Simulation summary

r²SCAN gives Pt8Ag [I4/mmm, tetragonal] (using the Pt8Cu cell parameters) (remark: without LO-TO splitting) a maximum zone-center phonon frequency (no LO-TO splitting) of 205 cm^-1.
PBEsol predicts that ordered Cs0.5Rb0.25K0.25F [P2/m, monoclinic] (remark: without LO-TO splitting) has a maximum zone-center phonon frequency (no LO-TO splitting) of 244 cm^-1.
LDA gives RbInSe [Cmcm, orthorhombic] (remark: without LO-TO splitting) a maximum zone-center phonon frequency (no LO-TO splitting) of 192 cm^-1.
r²SCAN gives LuAlO3 [R32, rhombohedral] (remark: without LO-TO splitting) a maximum zone-center phonon frequency (no LO-TO splitting) of 712 cm^-1.
PET-OMat-S (machine-learned potential) gives Be2CuAlTe4 [I-42m] (at 1.5 GPa) (remark: without LO-TO splitting) a maximum zone-center phonon frequency (no LO-TO splitting) of 476 cm^-1.
HSE06 predicts that NaMgSbO4 [I-4, tetragonal] (at 20 GPa) (remark: without LO-TO splitting) has a maximum zone-center phonon frequency (no LO-TO splitting) of 795 cm^-1.
r²SCAN gives Ga3PAsN [Imm2] (remark: without LO-TO splitting) a maximum zone-center phonon frequency (no LO-TO splitting) of 471 cm^-1.
PBEsol predicts that ZrAuGa2 [P4/mmm, tetragonal] (remark: without LO-TO splitting) has a maximum zone-center phonon frequency (no LO-TO splitting) of 226 cm^-1.